Simulation summary

formula & case & method & remark & e²qQ/h (⁹¹Zr) [MHz] \\
\hline
baddeleyite (ZrO₂) & Ti on the Zr site, charge -1, spin 1/2, about C1 symmetry, nucleus: Zr with 7 O at 2.06 to 2.29 Å, 3.43 Å from the atom with the most spin & DD-PBE0 on HSE06 geometries & not checked against measurements & -20.4 \\